First-principles data

amorphous HfO2 after 7.5 per nm² O-to-2 Cl replacements on the bare surface, recoil ejection of HfCl4 from the surface, kick along the outward normal to the group HfCl4 as a whole with ligands that it shared with its neighbours, which has 2 Hf-Cl and 1 Cl-Hf bonds to the surface and whose Hf lies 1.39 Å below the highest atom, 1.19 nm² cell at 0 K, one trajectory after a recoil of 5.693 eV / r²SCAN molecular dynamics (remark: a learned potential made the glass) / magnetic moment summed over the atomic spheres of the HfCl4 at 29.04 fs 0.00 μB / magnetic moment summed over the atomic spheres of the HfCl4 at 59.04 fs 0.00 μB / magnetic moment summed over the atomic spheres of the HfCl4 at 95.04 fs 0.00 μB / magnetic moment summed over the atomic spheres of the HfCl4 at 131.04 fs 0.00 μB / magnetic moment summed over the atomic spheres of the HfCl4 at 167.04 fs 0.00 μB / magnetic moment summed over the atomic spheres of the HfCl4 at 206.04 fs 0.00 μB